[r2SCAN] CdMnHf2C (space group No. 123) (remark: doubtful: a missing or small moment may come from starting with too little spin, or none): volume = 15.7 Å³/atom
[PBEsol] Fe3Ge (space group Pm-3m), +1% uniaxial strain along [001]: density = 8.649 g/cm³, mean distance to the nearest neighbour = 2.524 Å, shortest distance from Ge to its first shell of neighbours = 2.524 Å, longest distance from Ge to its first shell of neighbours = 2.542 Å, mean transverse strain = -0.415 %
[GFN1-xTB (tight binding)] Ag7Ge (space group No. 225): volume = 18.7 Å³/atom
[PET-OMAD-S (machine-learned potential)] Ag3Na3As2 (space group No. 166): volume = 22.6 Å³/atom
[PBEsol+DMFT] NiCr5Te8 (space group No. 10), -1.5% biaxial strain parallel to (001): largest lasting moment of a d shell in the paramagnet = 3.412 μB, largest instantaneous moment of a d shell = 3.639 μB
[r2SCAN] ordered Hf2In0.5Al0.5 (space group No. 65), lattice parameters set to Hf4InSn values: mean distance to the nearest neighbour = 3.029 Å, mean distance from the Al site to its 14 nearest neighbours = 3.240 Å
[PBEsol] CrV2N (space group No. 194): energy of formation = -0.57 eV/atom
[PBE0-1/3] AgBC4PN3 (space group R3m), -1.2% uniaxial strain along [11-20]: theoretical smallest direct gap = 6.579 eV